DFT results

Task: estimate the DFT (r2SCAN) result for Al5 As6 Ga1 (P-4m2, tetragonal).
Answer: frequency of the lowest Γ-point optical mode (negative values denote imaginary frequencies) 56.47 1/cm, direction-averaged lattice contribution to the thermal conductivity at 300 K 49.59 W/m-K, κ_L (⊥ c, 300 K) 56.19 W/m-K, lattice thermal conductivity in the c direction at 300 K 36.40 W/m-K and isotropic average of the lattice thermal conductivity tensor at 300 K in the absence of isotopic disorder 49.99 W/m-K

Task: estimate the SevenNet-0 (machine-learned potential) result for ScGaSe2O6F2 (Pm).
Answer: frequency of the lowest Γ-point optical mode (negative values denote imaginary frequencies) 31.97 1/cm

Q: What does MACE-MPA-0 (machine-learned potential) give for Au1 Mo1 Zr2 (P4/mmm, tetragonal)?
A: The frequency of the lowest Γ-point optical mode (negative values denote imaginary frequencies) is 89.32 1/cm.

Task: estimate the hybrid DFT (HSE06) result for Heusler alloy TiRu2Ge ([110]–[001] shear strain: +1.8%).
Answer: frequency of the lowest Γ-point optical mode (negative values denote imaginary frequencies) 203.9 1/cm

Q: What does DFT (PBEsol) give for Ag1 La2 Rh2 (P2/m, monoclinic) (biaxially strained by -2.4% in the (001) plane) (remark: doubtful: it relaxed to a cell whose proportions differ from the given one's by over 8%)?
A: The frequency of the lowest Γ-point optical mode (negative values denote imaginary frequencies) is 50.33 1/cm.

Q: What does DFT (r2SCAN) give for Ca2 Hf1 P3 Sb1 Zr1 (Pm, monoclinic) (biaxially strained by -1% in the (001) plane)?
A: The frequency of the lowest Γ-point optical mode (negative values denote imaginary frequencies) is 82.20 1/cm.

Task: estimate the DFT (r2SCAN) result for Cu3 Ir1 (I4/mmm, tetragonal).
Answer: frequency of the lowest Γ-point optical mode (negative values denote imaginary frequencies) 141.8 1/cm, basal-plane resistivity due to electron-phonon scattering at 300 K 16.78 μΩ cm, ρ_c (phonon-limited, 300 K) 32.06 μΩ cm, λ_ep 0.208 and electron MFP at 300 K 8.049 nm

Task: estimate the rVV10 result for Mo3 Se7 Ta1 Te1 (P3m1, trigonal) (at 4.5 GPa).
Answer: frequency of the lowest Γ-point optical mode (negative values denote imaginary frequencies) 21.59 1/cm

Q: What does DFT (PBEsol) give for Al4 S2 Se3 (C2/m, monoclinic)?
A: The frequency of the lowest Γ-point optical mode (negative values denote imaginary frequencies) is 94.56 1/cm.

Task: estimate the DFT (r2SCAN) result for InGa6P7 (R3m) (+2% biaxial strain in the (0001) plane).
Answer: frequency of the lowest Γ-point optical mode (negative values denote imaginary frequencies) 42.36 1/cm

Q: What does PET-OMat-S (machine-learned potential) give for W2IrCo (Pmmm)?
A: The frequency of the lowest Γ-point optical mode (negative values denote imaginary frequencies) is 87.90 1/cm.

Q: What does DFT (PBEsol) give for RbIn2TlSe4 (P-6m2) (+2% biaxial strain in the (10-10) plane, other dimensions held)?
A: The frequency of the lowest Γ-point optical mode (negative values denote imaginary frequencies) is 29.67 1/cm.

Q: What does DFT (r2SCAN) give for Cd4 Se7 Zn3 (R3m, rhombohedral)?
A: The frequency of the lowest Γ-point optical mode (negative values denote imaginary frequencies) is 20.86 1/cm, the direction-averaged lattice contribution to the thermal conductivity at 300 K is 4.208 W/m-K, the κ_L (⊥ c, 300 K) is 4.465 W/m-K, the lattice thermal conductivity in the c direction at 300 K is 3.693 W/m-K and the isotropic average of the lattice thermal conductivity tensor at 300 K in the absence of isotopic disorder is 4.290 W/m-K.

Task: estimate the DFT (LDA) result for Cd1 Ga1 Sc2 (Fm-3m, cubic) (in the unit cell of Sc2ZnGa).
Answer: frequency of the lowest Γ-point optical mode (negative values denote imaginary frequencies) 151.3 1/cm

Q: What does DFT (r2SCAN) give for Co2 P2 Zr1 (P-3m1, trigonal)?
A: The frequency of the lowest Γ-point optical mode (negative values denote imaginary frequencies) is 171.8 1/cm.

Task: estimate the r2SCAN+rVV10 result for Ge4 S1 Se1 Te2 (Pm, monoclinic).
Answer: frequency of the lowest Γ-point optical mode (negative values denote imaginary frequencies) 29.17 1/cm

Task: estimate the PET-OMat-S (machine-learned potential) result for Ag1 Ca1 Ga3 (I-4m2, tetragonal).
Answer: frequency of the lowest Γ-point optical mode (negative values denote imaginary frequencies) 57.94 1/cm

Q: What does SevenNet-0 (machine-learned potential) give for IrRhIn2 (P4/mmm)?
A: The frequency of the lowest Γ-point optical mode (negative values denote imaginary frequencies) is 75.06 1/cm.

Q: What does PET-MAD-S 1.6 (machine-learned potential) give for Co1 Hf2 N1 (Cmcm, orthorhombic)?
A: The frequency of the lowest Γ-point optical mode (negative values denote imaginary frequencies) is 58.45 1/cm.

Q: What does DFT (PBEsol) give for Heusler TiCo2Ge (biaxially strained by +1% in the (110) plane)?
A: The frequency of the lowest Γ-point optical mode (negative values denote imaginary frequencies) is 206.0 1/cm.

Task: estimate the DFT (r2SCAN) result for Bi1 Cl2 La1 O2 (P4mm, tetragonal).
Answer: frequency of the lowest Γ-point optical mode (negative values denote imaginary frequencies) 65.04 1/cm, direction-averaged lattice contribution to the thermal conductivity at 300 K 2.858 W/m-K, κ_L (⊥ c, 300 K) 3.718 W/m-K, lattice thermal conductivity in the c direction at 300 K 1.138 W/m-K and isotropic average of the lattice thermal conductivity tensor at 300 K in the absence of isotopic disorder 2.882 W/m-K

Task: estimate the SevenNet-l3i5 (machine-learned potential) result for 15R-SiC (R3m, rhombohedral) (-0.8% strain applied along the [11-20] axis).
Answer: frequency of the lowest Γ-point optical mode (negative values denote imaginary frequencies) 141.1 1/cm

Task: estimate the SevenNet-l3i5 (machine-learned potential) result for Ga3 In2 Sb5 (I-4m2, tetragonal).
Answer: frequency of the lowest Γ-point optical mode (negative values denote imaginary frequencies) 30.34 1/cm

Q: What does hybrid DFT (HSE06) give for Mg1 O3 Pt1 (Cmcm, orthorhombic)?
A: The frequency of the lowest Γ-point optical mode (negative values denote imaginary frequencies) is 76.44 1/cm.